the gas-phase abstraction Pt(CH3)2(cod) + CH3 → Pt(cyclo[CH2CH2CHCHCH2CHCHCH])(CH3)2 + CH4 (cod: 1,5-cyclooctadiene) was studied in ωB97X-D3(BJ), where its Hirshfeld charge on the Pt in the first product equals 0.35 e, its C-H distance (new bond in the second product) equals 1.10 Å, its C-H Mayer bond order (new bond in the second product) equals 1.00 and its Hirshfeld charge on the C in the second product equals -0.17 e.